{"compound": "hydroxylated monoclinic HfO2(-111), with 2.3 terminal OH and 2.3 bridging OH per nm²", "system": "O atom (bonded to C and Ti, and to Hf of the surface; one of 2 alike) of intact adsorbed Ti(OiPr)4, coverage 0.57 per nm²", "method": "HSE06 ΔSCF on r2SCAN+rVV10 geometries", "remark": "not checked against measurements", "O 1s BE shift vs. O bound to C and Ti in TTIP vapor [eV]": -0.22}